Computed values

[hybrid DFT (HSE06)] corundum (alumina), Ge_Al-Ga_Al complex, charge 0, spin 1/2, about C3 symmetry, nucleus: Al with 6 O at 1.84 to 1.98 Å, 2.85 Å from the atom with the most spin, mean of 3 alike (remark: this charge is never the stable one; the isotropic part lacks core polarization): smallest-magnitude principal value of the ²⁷Al hyperfine tensor = -3.34 MHz, intermediate-magnitude principal value of the ²⁷Al hyperfine tensor = -4.60 MHz, largest-magnitude principal value of the ²⁷Al hyperfine tensor = -4.86 MHz
[hybrid DFT (HSE06)] aluminum nitride (AlN), Na_Al center, charge +2, spin 1, about C3v symmetry, nucleus: Al with 4 N at 1.89 Å, 6.08 Å from the atom with the most spin (remark: the ground state is unsure; may be spin-contaminated; the isotropic part lacks core polarization): smallest-magnitude principal value of the ²⁷Al hyperfine tensor = -4.77 MHz, intermediate-magnitude principal value of the ²⁷Al hyperfine tensor = -4.77 MHz, largest-magnitude principal value of the ²⁷Al hyperfine tensor = -5.15 MHz